First-principles data

According to DFT-PBEsol, tetragonal Co4Zn [I4/m, No. 87] (at 4 GPa) has a net moment of 1.17 μB/atom.